Formula	Symmetry	Theory	Result
tetragonal TaMn$_{2}$Ni$_{9}$	P4/mmm	r2SCAN	average QTAIM charge of Ta 1.36 e; average QTAIM charge of Mn 0.69 e; average QTAIM charge of Ni -0.30 e
hexagonal Ti$_{2}$CoGa$_{3}$	P6$_{3}$/mmc	r2SCAN	average QTAIM charge of Ti 1.18 e; average QTAIM charge of Co -0.71 e; average QTAIM charge of Ga -0.55 e
tetragonal ordered Ti$_{2}$Ge$_{0.5}$Si$_{0.5}$	P4/mcc	r2SCAN	average QTAIM charge of Ti 0.82 e; average QTAIM charge of Ge -1.56 e; average QTAIM charge of Si -1.73 e
RbK2PuI6	#146	r2SCAN+U	average QTAIM charge of Rb 0.84 e; average QTAIM charge of K 0.85 e; average QTAIM charge of Pu 1.83 e; average QTAIM charge of I -0.73 e
Y(NH3)5(BH4)3	P63	r2SCAN+rVV10	average QTAIM charge of N -1.22 e; average QTAIM charge of H -0.06 e; average QTAIM charge of Y 2.26 e; average QTAIM charge of B 1.81 e
CaMg5Au6	P2/m	r2SCAN	average QTAIM charge of Ca 1.38 e; average QTAIM charge of Mg 1.61 e; average QTAIM charge of Au -1.57 e
orthorhombic Na$_{2}$AlF$_{5}$	Cmcm	r2SCAN	average QTAIM charge of Na 0.91 e; average QTAIM charge of Al 2.64 e; average QTAIM charge of F -0.89 e
Heusler Pd$_{2}$MnAl	-	r2SCAN	average QTAIM charge of Pd -1.27 e; average QTAIM charge of Mn 0.87 e; average QTAIM charge of Al 1.67 e
monoclinic RbSrTiBr$_{6}$	Cc	r2SCAN+U+rVV10	average QTAIM charge of Rb 0.86 e; average QTAIM charge of Sr 1.62 e; average QTAIM charge of Ti 1.81 e; average QTAIM charge of Br -0.71 e
cubic Ni$_{5}$InSe$_{8}$	F$\bar{4}$3m	r2SCAN	average QTAIM charge of Ni 0.60 e; average QTAIM charge of In 1.08 e; average QTAIM charge of Se -0.51 e
SrRuIr2Ga4	R-3m	r2SCAN	average QTAIM charge of Sr 1.40 e; average QTAIM charge of Ru -0.45 e; average QTAIM charge of Ir -1.30 e; average QTAIM charge of Ga 0.41 e
orthorhombic Ca$_{6}$Ag$_{2}$Au	Immm	r2SCAN	average QTAIM charge of Ca 1.09 e; average QTAIM charge of Ag -1.97 e; average QTAIM charge of Au -2.57 e
tetragonal Sc$_{2}$SiO$_{5}$	I4$_{1}$/amd	r2SCAN	average QTAIM charge of Sc 2.14 e; average QTAIM charge of Si 3.32 e; average QTAIM charge of O -1.52 e
CoGeON	P4/mmm	r2SCAN	average QTAIM charge of Co 1.12 e; average QTAIM charge of Ge 1.71 e; average QTAIM charge of O -1.31 e; average QTAIM charge of N -1.52 e
cubic Dy$_{3}$Rh$_{4}$Ge$_{13}$	Pm$\bar{3}$n	r2SCAN	average QTAIM charge of Dy 1.63 e; average QTAIM charge of Rh -0.85 e; average QTAIM charge of Ge -0.11 e
hexagonal YAl$_{3}$	P6$_{3}$/mmc	r2SCAN	average QTAIM charge of Y 1.32 e; average QTAIM charge of Al -0.44 e
orthorhombic YMnS$_{3}$	Pnma	r2SCAN	average QTAIM charge of Y 2.05 e; average QTAIM charge of Mn 1.33 e; average QTAIM charge of S -1.13 e
KSi2O4(OH)	C2/m	r2SCAN	average QTAIM charge of K 0.89 e; average QTAIM charge of H 0.67 e; average QTAIM charge of Si 3.34 e; average QTAIM charge of O -1.65 e
monoclinic RbP$_{11}$	P2$_{1}$/m	r2SCAN+rVV10	average QTAIM charge of Rb 0.81 e; average QTAIM charge of P -0.07 e
monoclinic Pt$_{3}$Cu$_{2}$Zn$_{4}$	C2/m	r2SCAN	average QTAIM charge of Pt -0.81 e; average QTAIM charge of Cu 0.21 e; average QTAIM charge of Zn 0.50 e
Sr2CaCu2	P4/mbm	r2SCAN	average QTAIM charge of Sr 1.17 e; average QTAIM charge of Ca 0.61 e; average QTAIM charge of Cu -1.48 e
hexagonal Y$_{2}$AuC	P6$_{3}$/mmc	r2SCAN	average QTAIM charge of Y 1.76 e; average QTAIM charge of Au -1.26 e; average QTAIM charge of C -2.27 e
monoclinic SrNi(PO$_{4}$)$_{2}$	C2/m	r2SCAN+U	average QTAIM charge of Sr 1.73 e; average QTAIM charge of Ni 1.69 e; average QTAIM charge of P 3.86 e; average QTAIM charge of O -1.39 e
orthorhombic YSc$_{2}$Ag$_{4}$Si$_{4}$	Immm	r2SCAN	average QTAIM charge of Y 1.70 e; average QTAIM charge of Sc 1.58 e; average QTAIM charge of Ag -0.53 e; average QTAIM charge of Si -0.68 e
MnKO4	Pnma	r2SCAN	average QTAIM charge of K 0.91 e; average QTAIM charge of Mn 2.07 e; average QTAIM charge of O -0.75 e
MgV3O8	C2/c	r2SCAN+U	average QTAIM charge of Mg 1.78 e; average QTAIM charge of V 2.28 e; average QTAIM charge of O -1.08 e
monoclinic Y$_{3}$Ni$_{3}$Ge	C2/m	r2SCAN	average QTAIM charge of Y 1.55 e; average QTAIM charge of Ni -1.24 e; average QTAIM charge of Ge -0.92 e
monoclinic BaNb$_{3}$O$_{7}$N	Cm	r2SCAN	average QTAIM charge of Ba 1.64 e; average QTAIM charge of Nb 2.76 e; average QTAIM charge of O -1.21 e; average QTAIM charge of N -1.45 e
rhombohedral Ni$_{3}$Zn$_{2}$Al$_{2}$	R$\bar{3}$m	r2SCAN	average QTAIM charge of Ni -1.33 e; average QTAIM charge of Zn 0.16 e; average QTAIM charge of Al 1.85 e
NdCo5P3	#62	r2SCAN	average QTAIM charge of Nd 1.53 e; average QTAIM charge of Co 0.12 e; average QTAIM charge of P -0.72 e
FeOCl-type ZrNI	-	r2SCAN+rVV10	average QTAIM charge of Zr 2.31 e; average QTAIM charge of N -1.71 e; average QTAIM charge of I -0.60 e
monoclinic Pa$_{8}$HfS$_{17}$	C2/m	r2SCAN	average QTAIM charge of Pa 2.21 e; average QTAIM charge of Hf 2.17 e; average QTAIM charge of S -1.17 e